Simulation summary

O interstitial defect in amorphous InGaZnO4, at a site where it rests at charge 0 as a peroxide ion, with O bonded to Zn at 1.94 Å, In at 2.19 Å, and O bonded to In at 2.16 Å, In at 2.20 Å, In at 2.30 Å by HSE06 (relaxed in HSE06) (remark: a learned potential made the glass; not checked against measurements, and a related check on crystals missed; the RPA puts such levels lower in energy; one site in one model) → transition level below conduction band (0/-2) 0.75 eV